Simulation summary

Crystal & Space group & Case & Method & Result \\
\hline
Co1 Pd1 Zr4 & P4/mmm & - & GGA-PBEsol & density of states N(E) averaged over approximately E$_F$ ± 0.2 eV 0.902 states/eV per atom; spin polarisation in the vicinity of the Fermi level -8.10 %; largest atomic spin magnetic moment 0.542 μB \\
Cu1 Ni1 Sn4 & P4/mmm & under +1.2% shear between [110] and [001] & r²SCAN & density of states N(E) averaged over approximately E$_F$ ± 0.2 eV 0.345 states/eV per atom; strain-induced change in total energy 0.219 meV per atom; τ 0.285 GPa \\
C3 Nb2 Ti2 & I4/mmm & - & vdW-DF-cx & density of states N(E) averaged over approximately E$_F$ ± 0.2 eV 0.608 states/eV per atom \\
YGe3 & Cmcm & -1% uniaxial strain along [010] & HSE & density of states N(E) averaged over approximately E$_F$ ± 0.2 eV 0.261 states/eV per atom; strain-induced change in total energy 0.868 meV per atom; longitudinal stress in uniaxial tension (+) or compression (−) -1.285 GPa \\
Au5 Ta1 & C2/m & - & vdW-DF3-opt1 & density of states N(E) averaged over approximately E$_F$ ± 0.2 eV 0.409 states/eV per atom \\
Al1 C2 Ti1 & P4/mmm & - & r²SCAN-L & density of states N(E) averaged over approximately E$_F$ ± 0.2 eV 0.543 states/eV per atom; Fermi-surface average of v$_F$ 4.213 10⁵ m/s \\
delafossite PdCoO$_2$ & R$\bar{3}$m & - & DFT-LDA & density of states N(E) averaged over approximately E$_F$ ± 0.2 eV 0.177 states/eV per atom; Fermi-surface average of v$_F$ 4.756 10⁵ m/s \\
Cu4 Nb1 Pt1 & F$\bar{4}$3m & +1.6% (110) biaxial strain & HSE & density of states N(E) averaged over approximately E$_F$ ± 0.2 eV 0.434 states/eV per atom; strain-induced change in total energy 6.436 meV per atom; mean biaxial stress (tension positive) 4.815 GPa \\